A free-standing 2D crystal of monoclinic PdGeSe₄ (P2/m, #10) (1L nanosheet) was studied in HSE06+D3(BJ), where its ionization potential (IP) equals 6.11 eV.
Within hybrid DFT (HSE06), Si-site Cu (Cu_{Si}) in trigonal tantalum disilicide (P3₂12, #153) (1/18 substitution) is found to have a substitution energy E_sub of 0.99 eV.
A neutral Cd-on-Zn antisite (site 1 of 2) in MgCdZn2Te4 (R3m) (32-atom cell) was studied in r²SCAN+D3(BJ), where its computed largest energy gap near the Fermi level equals 1.463 eV and its computed occupied-unoccupied gap equals 1.463 eV.
Ag-site Mg (Mg_{Ag}) in tetragonal Au₅Ag (P4/mmm, #123) (1/4 substitution) was studied in r²SCAN+rVV10, where its substitution energy E_sub equals -1.11 eV.
Within HISS, a neutral Ta vacancy in TaNb2W4Mo (Pmmm) (32-atom cell) is found to have a DOS near E_F (about ±0.4 eV) of 0.482 states/eV per atom.
Within DFT (r2SCAN), Rb2Li2PbO4 (C2/m) is found to have an average volume per atom of 14.4 Å³ per atom.
Mo substituting for Ga in β-GaSe (P63/mmc) (1 in 16) was studied in r²SCAN+D3(BJ) (remark: doubtful), where its substitution energy E_sub equals 3.14 eV.
A (112̄0) slab of rhombohedral InGa₄N₂As₃ (R3m, #160) (thickness t = 5.6 Å) was studied in DFT (PBEsol) (remark: doubtful: the cell's symmetry or starting geometry may have kept it from a lower structure), where its surface energy equals 0.40 J/m2.
monoclinic Ni₅Pd₃B₄ (Cm, #8) was studied in rSCAN (remark: doubtful: it includes the strain energy of another functional's geometry), where its energy relative to the composition-weighted average of Pd₂B and Ni₂B in their Pnnm forms equals 88.53 meV per atom.
Within DFT (PBEsol), Hf2TiCrC4 (C2/m) (remark: without LO-TO splitting) is found to have a highest-frequency Γ mode without LO–TO splitting of 704 cm^-1.
Within hybrid DFT (HSE06), Mg substituting for Zn in Sr2ZnIn2 (C2/m) (1 in 6) is found to have a DOS near E_F (about ±0.4 eV) of 0.566 states/eV per atom.
Within hybrid DFT (HSE06), Ag substituting for Nb in NbO (Pm-3m) (1 in 12) is found to have a DOS near E_F (about ±0.4 eV) of 0.274 states/eV per atom.